DFT results

At the PET-OMat-S (machine-learned potential) level, ZnSnN2 (P-6m2) shows a V/N of 13.3 Å³ per atom.
According to SCAN, an Ag-for-Zn substitution (Ag_Zn) in monoclinic Cd3ZnS3Se (Pm, #6) (substituted fraction x = 1/4) (remark: doubtful: the moment doesn't fit the electron count, so bands are partly filled on this k-mesh) has a net μ_spin per cell of 0.801 Bohr magnetons and a maximum atom-resolved spin moment of 0.132 Bohr magnetons.
At the PBE level, cubic Co3Tc (Pm-3m, #221) shows a V/N of 11.3 Å³ per atom.
According to PBEsol, monoclinic In4N3Cl3 (Cm, #8) has a V/N of 20.6 Å³ per atom.
Measurements on undoped BN (hexagonal, P63/mmc) find a band gap of 5.8 eV (298 K). According to r2SCAN, Si substituting for B in BN (I-4m2) (under -2% of biaxial strain in the (001) plane, 6.25% Si) has a theoretical largest energy gap near the Fermi level of 4.204 eV and a theoretical energy gap between occupied and unoccupied states of 0.000 eV.
At the HSE06 level, Sb substituting for Sn in K2SnAs2 (C2/c) (1 in 6) shows a theoretical largest energy gap near the Fermi level of 0.760 eV, a theoretical energy gap between occupied and unoccupied states of 0.517 eV, a net μ_spin per cell of 1 Bohr magnetons and a maximum atom-resolved spin moment of 0.088 Bohr magnetons.
At the PBE+D3(BJ) level, Cu2WS2Se2 (Cmm2) shows a me* of 0.95 m₀.
According to SevenNet-0 (machine-learned potential), a (110) slab of Heusler Co2MnSi (Fm-3m, #225) (thickness t = 7.9 Å) has a surface energy γ of 1.76 J/m².